rev-vdW-DF2 run on the reaction MoCl2* → MoCl* + Cl* on Mo(111) (remark: this method puts whole depositions too far uphill) finished: reaction energy at infinite separation of the adsorbed species = -0.03 eV
LAK on r2SCAN geometries run on amorphous InGaZnO_x (In/Ga/Zn molar ratio 3/1/2), O atom (bonded to 1 In, 1 Ga and 2 Zn at 1.91 to 2.13 Å), defect-free, quenched sample 2 (remark: such values missed their lab check; a learned potential made the glass) finished: oxygen-17 quadrupolar coupling C_Q = -2.01 MHz
r2SCAN+rVV10 run on single Fe atom on free-standing monolayer 1H-MoSe₂ with a single Mo vacancy (remark: this method missed its lab check) finished: E_ads at the most favorable site, referenced to the isolated atom, positive for binding = 8.09 eV, energy relative to bulk Fe at its deepest site = -3.21 eV, lowest-energy-site energy with respect to an adatom on the pristine monolayer = -6.42 eV
ωB97M-V with measured sublimation enthalpies and rev-vdW-DF2's formation energy of the solid run on the reaction Nb(CH3)3Cl2(g) + 3 SiH3N(CH3)2(g) → NbSi2(s) + 3 CH3NCH2(g) + SiCl2(g) + 9/2 H2(g) + 3 CH4(g) (remark: this method missed its lab check) finished: ΔH_298K for the reaction = 0.20 eV
rev-vdW-DF2//r2SCAN+rVV10 run on Ir(111) with 8.8×10¹⁴ cm⁻² O adsorbed on the terrace, etch step *IrO + *O → IrO2(g) (the Ir is an adatom, and takes O from the terrace), 1.02 nm² cell (remark: not checked against measurements; a higher saddle may lie on the way; a structure isn't fully relaxed) finished: barrier for the reverse step, starting from the adsorbed products = 1.24 eV
scalar-relativistic Hartree-Fock run on Ga + Os system (two neutral atoms in free space), lowest electronic state found, relative to the separate atoms (remark: not checked against measurements) finished: interaction energy ΔE_int at 0.8 Å = 466.2 eV, interaction energy ΔE_int at 0.9 Å = 283.1 eV
r²SCAN run on amorphous InGaZnO_x (In/Ga/Zn molar ratio 4/2/3), Zn atom (bonded to 4 O; 2.60 Å from the defect) at an O vacancy (charge 0; the missing O was bonded to 2 In and 2 Zn; nearest metals In at 2.1 Å, Zn at 2.1 Å, Zn at 2.6 Å, In at 3.2 Å and In at 3.5 Å) (remark: such values missed their lab check; a learned potential made the glass; it may ionize in a larger cell; includes a lasting rearrangement of the glass) finished: ⁶⁷Zn quadrupole coupling constant (C_Q) = 29.8 MHz, η (EFG) = 0.39
HSE run on wurtzite ZnO co-doped with Li (16.7% of cation sites) and Sc (16.7% of cation sites), stress-free, one quasi-random Zn32Li8Sc8O48 cell (remark: not checked against measurements) finished: unit-cell parameter a = 3.315 Å, unit-cell edge c = 5.011 Å
LAK + Landauer transport run on Σ9 (552)/(-1-12)[1-10] asymmetric tilt grain boundary in CsCl-type RhAl (remark: the same calculation in r2SCAN missed its lab check on pure metals' clean boundaries) finished: resistance–area product (RA) = 4.19 fΩ m², average electron reflection coefficient, incident from the (552) grain = 62.6 %, average electron reflection coefficient, incident from the (-1-12) grain = 63.6 %, Landauer conductance per unit area = 0.1507 ×10¹⁵ S/m²
r²SCAN run on amorphous In-Ga-Zn oxide (In:Ga:Zn = 5:1:3), Zn atom (bonded to 4 O; 2.90 Å from the defect) at an O vacancy (charge +2; the missing O was bonded to 3 In; nearest metals In at 2.3 Å, In at 2.6 Å, In at 2.6 Å, Zn at 2.9 Å and In at 2.9 Å) (remark: such values missed their lab check; a learned potential made the glass) finished: ⁶⁷Zn quadrupole coupling constant (C_Q) = 41.6 MHz, η (EFG) = 0.41
ωB97M-V//r2SCAN+rVV10 run on fluorine-terminated rutile SnO₂(110) at 9.3 F nm⁻², reaction Sn* + 4 F* + 4 Hacac(g) → Sn vacancy + Sn(acac)4(g) + 4 HF(g) at a top Sn atom (originally bonded to 5 O and 1 F), 1.29 nm² cell (remark: r2SCAN+rVV10 missed its lab check on which materials etch; sensitive to the slab's thickness) finished: overall reaction energy per atom removed = 6.04 eV
PBEsol ΔSCF on HSE06 geometries run on HfO2/SiO2 on Si(001) (model 2), O atom (bonded to 2 Si at 1.61 to 1.72 Å with an angle of 159°; 1.7 Å from the defect's centre; 0.1 Å into the amorphous SiO2 from the Si/SiO2 interface at the channel's upper face) at a Si dangling bond (backed by two Si and one O) (charge -1; 0.2 Å into the Si from the Si/SiO2 interface at the channel's upper face) in a stack (remark: atoms' shifts narrowly missed their lab check; one small model of the interface) finished: EB(O 1s, with defect) − EB(O 1s, same atom without defect) = -0.94 eV, O 1s binding-energy shift excluding final-state screening, vs. the same atom with no defect = -0.73 eV, final-state relaxation contribution to the O 1s BE shift vs. the same atom with no defect = -0.21 eV
transition-state theory on optB88-vdW//r2SCAN+rVV10 run on bare C54-TiSi2(001), reaction Hf(NMe2)4 → C8H23HfN4* + H* (by C-H scission; Hf(NMe2)4 = tetrakis(dimethylamido)hafnium) at a full inhibitor layer of pyridine (bound by pyridine → C5H4N* + H*; 3.8 per nm²), less one molecule per cell,, 1.57 nm² cell, gas at 10 Pa (remark: not checked against measurements; from a constrained structure, not a true saddle; its electronic state is in doubt; the slab has a lower form; with estimated vibrations) finished: Arrhenius activation energy of the surface reaction starting from the adsorbed state at 250 °C = 1.78 eV, log10 of the first-order rate constant for reaction of the adsorbed species, in s⁻¹, at 250 °C = -9.1, base-10 logarithm of the reverse rate coefficient in s⁻¹ at 250 °C = 1.8, log10 of the reaction probability at 250 °C = -18.0
r2SCAN on r2SCAN+rVV10 geometries run on dried a-SiO₂ with strained, exposed Si atoms and 1.4 free OH groups per nm², reacted BCl3 (split into BCl2 (on O) and Cl (on Si)), coverage 0.69 per nm² (remark: one small patch, and a learned potential made the glass; the surface is metastable, as it has a lower form; other products may be lower) finished: change in vacuum level on adsorption (after minus before) = 0.13 eV
r2SCAN+rVV10 run on acetylacetone (enol) adsorbed on fluorinated rutile TiO2(110), with 5.2 terminal F and 5.2 bridging F per nm², coverage 0.87 per nm², intact (remark: not checked against measurements; the gap nearly closes, so it's sensitive to the cell and method; depends on the slab's thickness; the surface is metastable, as it has a lower form) finished: ΔE_ads (negative means binding) = -0.57 eV
optB88-vdW//rev-vdW-DF2 run on PF3 adsorbed on Rh(111) precovered with 5.1 P per nm², 1.57 nm² cell (remark: the same calculation in rev-vdW-DF2 missed its lab check on clean surfaces; the surface itself rearranges) finished: binding energy to the surface (negative if bound) = -1.45 eV
rev-vdW-DF2 run on I2* → 2 I* on Al/Ir-terminated IrAl(110) (remark: this method missed its lab check; no saddle, as the path falls straight to the products; a reactant or product has no intact minimum) finished: highest energy on the proposed pathway, relative to the vapor-phase reactant = -1.13 eV
transition-state theory on r2SCAN+rVV10 run on model of the native oxide film on cobalt, wurtzite CoO(0001) with bridging OH at a surface density of 5.7 nm⁻², reaction O-H* + Hf(NMe2)4 → O-Hf(NMe2)3* + HNMe2 (Hf(NMe2)4 = tetrakis(dimethylamido)hafnium) at a full inhibitor layer of aniline (bound by aniline + OH* → C6H6N* + H2O; 3.6 per nm²), 1.40 nm² cell, gas at 10 Pa (remark: not checked against measurements; with estimated vibrations) finished: Arrhenius activation energy of the surface reaction starting from the adsorbed state at 250 °C = 1.10 eV, log10 of the first-order pre-exponential factor for reaction of the adsorbed species in s⁻¹ at 250 °C = 7.8, log10 of the first-order rate constant for reaction of the adsorbed species, in s⁻¹, at 250 °C = -2.8, log10 of the reaction probability at 250 °C = -15.2
unimolecular rate theory on r2SCAN-D4//PBE0-D3(BJ) run on gaseous CH2NCCH, 10 Pa in 100 Pa of N2 (remark: the same calculation in ωB97M-V missed its lab check on main-group rates; faster routes may be missing) finished: upper bound on the total one-step unimolecular decomposition rate constant, as log10(k/s⁻¹), at 100 °C = -38.6, upper bound on the total one-step unimolecular decomposition rate constant, as log10(k/s⁻¹), at 200 °C = -26.9, upper bound on the total one-step unimolecular decomposition rate constant, as log10(k/s⁻¹), at 300 °C = -19.3, upper bound on the total one-step unimolecular decomposition rate constant, as log10(k/s⁻¹), at 400 °C = -14.0
r²SCAN run on amorphous InGaZnO₄ (a-InGaZnO₄), Zn atom (bonded to 4 O; 1.63 Å from the defect) at an O vacancy (charge +2; the missing O was bonded to 2 Ga and 1 Zn; nearest metals Zn at 1.6 Å, Ga at 2.3 Å, Ga at 2.3 Å, Ga at 2.6 Å and Ga at 3.2 Å) (remark: such values missed their lab check; a learned potential made the glass) finished: ⁶⁷Zn quadrupole coupling constant (C_Q) = -29.8 MHz, η (EFG) = 0.33
r2SCAN+rVV10 run on (0001) surface of β-Si₃N₄ bearing 6.0 NH₂ and 6.0 NH per square nanometer, band of the N-H stretch of hydrogen-bonded NH2 bonded to two Si (the lower in wavenumber of 2 such; one mode per cell) at the reacting site before the step N-MoF5* + NH3 → N-MoF4(NH2)* + HF (earlier: MoF6 binds at N-H and loses F as HF; one surface proton had also moved), 1.5 nm² cell (remark: such values missed their lab check in r2SCAN+rVV10; rough for a hydrogen-bonded group) finished: anharmonic frequency (Morse estimate) = 2693 1/cm
r2SCAN+rVV10 run on wurtzite GaN co-doped with Be (4.17% of cation sites) and Ti (4.17% of cation sites), stress-free, one quasi-random Ga44Be2Ti2N48 cell, single domain (remark: not checked against measurements) finished: piezoelectric coefficient e33 = 0.77 C m⁻², piezoelectric coefficient e31 = -0.39 C m⁻², piezoelectric coefficient e15 = -0.26 C m⁻², e31,f = -0.59 C m⁻²
RPBE//rev-vdW-DF2 run on reaction TaCp(CO)4* → Ta(cyclo[CCHCHCHCH])(CO)4* + H* on Al-terminated Al3Ta(110) finished: transition-state level on the energy profile, with the gas-phase reactant as zero = 2.12 eV
HSE06-D3//r2SCAN+rVV10 run on O₂ on hydroxylated β-Ga₂O₃(010) with 5.8 nm⁻² terminal and 5.8 nm⁻² bridging OH, coverage 0.73 per nm², intact (remark: not checked against measurements) finished: ΔE_ads (negative means binding) = -0.12 eV